First-principles data

compound, space group, system, theory, remark, result
CuAu-ordered AlGaAs₂, -, "molybdenum dopant on an aluminum site, ordered phase of the alloy", r2SCAN with HSE06 band edges, less sure for a partly filled d or f shell, transition level ε(+/0) measured from the VBM 1.03 eV; transition level ε(+/0) measured down from the CBM 0.82 eV; transition level ε(0/-) measured from the VBM 1.56 eV; transition level ε(0/-) measured down from the CBM 0.29 eV
CCHNC adsorbed on Co/Si-terminated CoSi(100), -, -, RPBE//rev-vdW-DF2, the same calculation in rev-vdW-DF2 missed its lab check, E_f [CH₄(g)/NH₃(g)/H₂(g) reference] 6.37 eV
adsorbate-free Ru(0001), -, "F atom (bonded to 3 Ru of the surface; one of 2 alike) of reacted NF3 (split into N (on Ru) and 3 × F (on Ru)), adsorbed at a surface density of 0.99 × 10¹⁴ per cm²", PBEsol ΔSCF on r2SCAN+rVV10 geometries, not checked against measurements; other products may be lower, "chemical shift of the fluorine 1s binding energy relative to fluorine bonded to nitrogen in NF₃ vapour, corrected by adding the work function of the adsorbate-free surface -6.32 eV"
single Mo adatom on a pseudomorphic Mo bilayer on the Ta(110) surface, -, -, transition-state theory on RPBE with r2SCAN+rVV10's prefactor, not checked against measurements; the added element's arrangement is assumed, adatom hop rate per path along the easy diffusion direction at 25 °C 240 s⁻¹; adatom hop rate per path along the easy diffusion direction at 100 °C 22000 s⁻¹; adatom hop rate per path along the easy diffusion direction at 250 °C 3.8e+06 s⁻¹; adatom hop rate per path along the easy diffusion direction at 400 °C 6.7e+07 s⁻¹
rhodium, Fm3̄m, interstitial He atom at an intrinsic stacking fault (ISF) on (111), PBEsol on r2SCAN geometries, not checked against measurements, minimum segregation energy over the fault sites (E_seg < 0 when bound) -0.147 eV
diamond cubic silicon, Fd3̄m, "substitutional selenium impurity, minimum-energy configuration at every charge state", HSE06, -, "Ω_rel at q = 0 4.0 Å3; dE_f/dε for biaxial strain in the (001) plane, tension positive, q = 0 -31 meV/%; formation energy change per unit tensile strain under [110] uniaxial stress, defect charge 0 -14 meV/%"
rutile TiO₂ supercell (8 formula units) with 1 Al and 1 Ta substituting for Ti atoms, -, "most stable candidate in the search, +2% biaxially strained (001) layer with Cm symmetry, rutile prototype axes with b ≥ a, monodomain at 0 K with no strain relaxation", PBEsol, "the same calculation in r2SCAN+rVV10 missed its lab check; the cell is polar, so this may be a frozen ferroelectric's response; r2SCAN+rVV10 missed a lab check of how strain shifts anatase's soft mode; undoped rutile TiO2 comes out much too soft", "change in out-of-plane polarization from 0 to 1 MV/cm, for the softer sign of the field 10.14 μC/cm2; out-of-plane energy storage density at 1 MV/cm (softer polarity) 5.09 J/cm³"
a-HfO₂ on a-SiO₂, -, O atom (bonded to 2 Si at 1.64 to 1.81 Å and 1 Hf at 2.21 Å; 2.2 Å from the defect's centre; 1.8 Å into the amorphous SiO2 from the interface) at interstitial H (charge -1; 0.9 Å into the amorphous SiO2 from the interface) in a stack, PBEsol ΔSCF on HSE06 geometries, atoms' shifts narrowly missed their lab check; one small model of the interface; includes this model's interface dipole, "O 1s CLS vs. mean BE inside defect-free a-HfO₂ 1.35 eV; initial-state component of the O 1s binding-energy shift, referenced to the average peak position inside the pristine a-HfO₂ 0.43 eV; O 1s CLS, screening part (ref. mean line inside defect-free a-HfO₂) 0.92 eV"
OH-terminated α-cristobalite SiO₂(101) with 4.9 OH nm⁻² as single silanols, -, "reaction O-AlEt2* + NH2 → O-AlEt(CH2CH2)* + NH3 (hydrogen abstraction by a radical; following O-H* + AlEt3 → O-AlEt2* + C2H6; the grafted Al is bonded to one O and one OH of the surface), 1.63 nm² supercell", r2SCAN+rVV10, charges from the smooth valence density, AIM charge of the reacting C atom in the transition structure -0.01 e; AIM charge of the reacting H atom in the transition structure 0.16 e; AIM charge of the reacting N atom in the transition structure -1.02 e
"AlN(10-10), with one NH2 on each top Al and one H on each top N", -, "reaction N-AlMe2* + H → N-AlMe(CH2)* + H2 (hydrogen abstraction by a radical; following N-H* + AlMe3 → N-AlMe2* + CH4; the grafted Al is bonded to one N and one NH2 of the surface), 0.93 nm² cell", r2SCAN+rVV10, not checked against measurements, reaction barrier with respect to the adsorbed initial state 0.10 eV; saddle-point energy relative to the reactant asymptote 0.03 eV; reverse barrier from the adsorbed products 0.43 eV; effective barrier with desorption included (largest climb from any state to a later one along the reaction path) 0.10 eV
O dangling bond (backed by one Si) near the interface of SiO2 on Si0.75Ge0.25(001) strained to Si, -, "5.4 Å into the amorphous SiO2 from interface 1, Fermi level at the VBM of Si0.75Ge0.25, against H2 molecules", HSE06, one site in one model; not checked against measurements, formation energy of the charge state -1 defect from the hydrogen-passivated site 2.76 eV
H₂ on Cl/Mo(110) at an Cl precoverage of 8.9 atoms/nm², -, surface cell area 1.12 nm², RPBE//rev-vdW-DF2, "a rough estimate, and no saddle", penetration energy of the molecule through the preadsorbed layer vs. gas phase 0.85 eV
Ir(111) surface with a 1/4 ML (2×2) oxygen overlayer in fcc hollow sites, -, "C atom (bonded to H, C and N, and to O of the surface) of intact adsorbed pyrrole, adsorbed at a surface density of 0.98 × 10¹⁴ per cm²", RPBE ΔSCF on r2SCAN+rVV10 geometries, "its lab check passed, but had no case like this; a bond of the surface opens", C 1s core-level binding energy relative to EF (calibrated against one experimental peak) 286.38 eV
polar orthorhombic (Pca21) ZrO2 with Ti on 6.25% of the cation sites, -, "(111) film at +2% biaxial strain, one quasi-random Zr30Ti2O64 cell, lowest unconstrained path found for polarization reversal in 32 formula units", r2SCAN+rVV10, -, VTS per cation 34.22 Å3; calculated energy band gap (at the transition state) 3.66 eV
one fluorine atom per cell adsorbed on MnP-type RhSi(010), -, surface cell area 142 Å², LAK + Boltzmann transport, the same calculation in r2SCAN missed its lab check on pure metals, "1 - p (0 for a specular surface) 0.688; current-direction-averaged slope of film resistivity versus inverse thickness per surface, thick-film limit 139.55 μΩ cm nm; one surface's contribution to (ρ − ρ0)d in a thick film with current along [100] 227.79 μΩ cm nm; one surface's contribution to (ρ − ρ0)d in a thick film with current along [001] 51.13 μΩ cm nm; defect cross-section for diffuse scattering -1.4 Å²; excess ρ·t over the clean surface for a normalized defect density of 1 nm⁻² -2.84 μΩ cm nm"
dititanium nitride, P4₂/mnm, "cobalt dopant on a titanium site, rich limits from the elemental reference phases or the onset of spontaneous vacancy formation, neglecting secondary compound phases", PBEsol on r2SCAN geometries, not checked against measurements, "E_sol(Co), Ti-rich, μ_Co = E_bulk(Co) 2.41 eV; E_sol(Co), N-rich, μ_Co = E_bulk(Co) 0.20 eV"